InAsS4 (I-4) was studied in r2SCAN+rVV10, where its D_calc equals 3.48 g cm⁻³, its energy above the convex hull of competing phases equals 84 meV/atom and its energy of cohesion equals 3.31 eV atom⁻¹.

Ti3Sn7O20 (Cmmm) was studied in r2SCANh, where its net magnetic moment μ equals 0.00 Bohr magnetons per atom.

CoPt2 (I4_1/amd) was studied in r2SCAN meta-GGA, where its D_calc equals 17.53 g cm⁻³, its energy above the convex hull of competing phases equals 26 meV/atom, its energy of cohesion equals 5.49 eV atom⁻¹ and its D(EF) equals 0.80 per eV per atom.

YAlSe3 (Pnma) was studied in HSE06 hybrid DFT, where its theoretical smallest valence-to-conduction band separation at the same k-point equals 1.48 eV and its theoretical E_gap with SO coupling equals 1.30 eV.